Crystal	Symmetry	Case	Method	Remark	Result	observed
TiWS2Te2	P-6m2	-	DFT-LDA	-	average volume per atom 20.4 Å3/atom	-
lead aluminum tantalum oxide (Pb2AlTaO6)	Fm-3m	ε_biax = -2% in the (001) plane	DFT (PBEsol)	without LO-TO splitting	highest-frequency Γ mode without LO–TO splitting 864 cm^-1	-
In2Ga intermetallic	C2/m	-	DFT (PBEsol)	without LO-TO splitting	highest-frequency Γ mode without LO–TO splitting 124 cm^-1	-
Mg2PtCu intermetallic	Fm-3m	-	r2SCAN meta-GGA	-	average volume per atom 15.3 Å3/atom	-
RbCdCl3	P63/mmc	-1.5% biaxial strain in the (10-10) plane	PET-OMat-S (machine-learned potential)	without LO-TO splitting	highest-frequency Γ mode without LO–TO splitting 245 cm^-1	-
Ba5Ga	P4/mmm	-	MACE-MPA-0 (machine-learned potential)	-	c44 7.24 GPa; Hill-averaged Poisson ratio 0.259; longitudinal sound velocity vl (polycrystalline) 2.423 km s⁻¹; aggregate shear-wave velocity VS 1.381 km s⁻¹; elastic-constant Debye temperature TD 121.8 K	-
magnesium mercury sulfide (MgHgS2)	P3m1	uniaxial [1-100] strain of +1.5%	HSE06 hybrid DFT	-	average strain perpendicular to the loading direction -0.531 %	-
CaMgSb	I4/mmm	-	r2SCAN meta-GGA	-	formation energy -0.87 eV per atom	-
AgInS2	P-4m2	-	CAM-B3LYP	-	theoretical Eg^dir 4.073 eV	AgInS2 (chalcopyrite, I-42d): band gap = 1.87 eV (direct)
Pb2HgSSe2	Imm2	-	DFT-LDA	-	mean density of states in a window of roughly ±0.2 eV centred on EF 0.179 states/eV per atom; polycrystalline shear modulus in the Voigt-Reuss-Hill approximation 16.12 GPa; Young's modulus E in the Hill approximation 44.68 GPa; Hill-averaged Poisson ratio 0.386; longitudinal sound velocity vl (polycrystalline) 3.095 km s⁻¹; aggregate shear-wave velocity VS 1.333 km s⁻¹	-
Hf5Cu intermetallic	P4/mmm	-	MACE-MPA-0 (machine-learned potential)	-	formation energy -0.04 eV per atom	-
Ge3Si	R3m	ε_biax = +1% in the (0001) plane	AM05	-	elastic strain energy 2.401 meV per atom; avg. in-plane stress (+ = tension) 1.693 GPa	-
MoNb intermetallic	Fd-3m	-	DFT (PBEsol)	-	K0 235 GPa	-
Ga2SiS	I-42d	-	DFT (PBEsol)	-	polycrystalline shear modulus in the Voigt-Reuss-Hill approximation 37.02 GPa; Young's modulus E in the Hill approximation 93.74 GPa; c11 98.51 GPa; c12 54.02 GPa; c13 48.29 GPa	-
tantalum nitride (TaN)	Pm-3m	-	r2SCAN meta-GGA	-	mean density of states in a window of roughly ±0.2 eV centred on EF 0.693 states/eV per atom; isotropically averaged Drude plasma energy 4.870 eV; bulk resistivity × MFP, directional mean 8.441 10⁻¹⁶ Ω m²	-
Au2AgIn	I4/mmm	-	r2SCAN meta-GGA	-	average volume per atom 18.4 Å3/atom	-
BaCaCu2Zn2 intermetallic	P-3m1	fixed BaCaAg2Zn2 cell	HSE06 hybrid DFT	-	theoretical energy gap 0.00 eV	-
NbAu2 intermetallic	P6/mmm	pressurized to 4 GPa	HSE06 hybrid DFT	-	theoretical energy gap 0.00 eV	-
antifluorite lithium telluride	-	biaxially strained by -1.5% in the (001) plane, cell otherwise fixed	SevenNet-0 (machine-learned potential)	-	lowest q = 0 optical phonon frequency ν_opt (minus sign if imaginary) 219.7 cm^-1	-
Ba2CN2I2	C2/m	-	PET-OMAD-S (machine-learned potential)	-	average volume per atom 28.9 Å3/atom	-
YbNi4Cd	F-43m	-1% biaxial strain in the (111) plane	DFT (PBEsol)	-	lowest q = 0 optical phonon frequency ν_opt (minus sign if imaginary) 128.1 cm^-1	-
GaBNP	P3m1	pressurized to 2 GPa	r2SCAN meta-GGA	-	lowest q = 0 optical phonon frequency ν_opt (minus sign if imaginary) 170.6 cm^-1; average lattice thermal conductivity at 300 K 153.1 W/m-K; basal-plane (⊥ c) lattice thermal conductivity at T = 300 K 176.6 W/m-K; κL,c(300 K) 106.1 W/m-K; average lattice thermal conductivity of the isotopically pure crystal at 300 K 164.6 W/m-K	-
ScAgGa intermetallic	Amm2	-	r2SCAN meta-GGA	-	lattice parameter along the a axis 3.195 Å; cell parameter along the b axis 4.468 Å; unit-cell edge length c 7.733 Å; crystal density 6.696 g/cm^3; average nearest-neighbour interatomic distance 2.728 Å; mean nearest-neighbour (NN) distance of gallium for a coordination number of 3 2.579 Å	-
potassium aluminum sulfide (KAlS3)	Cmc21	fixed KTlS3 cell	DFT (PBEsol)	-	average nearest-neighbour interatomic distance 2.439 Å; mean bond length between the Al site and its 2 nearest neighbours 2.293 Å	-